DFT results

Pd (Fm-3m), tensile axis ∥ [100], all other σij = 0 / DFT (r2SCAN) (remark: a lower, probably false magnetic state was set aside; past the first instability in r2SCAN) / shortest Pd–Pd bond length at peak stress among bonds present in the unstrained crystal: 2.57 Å / length of the longest original Pd–Pd bond at the stress maximum: 3.24 Å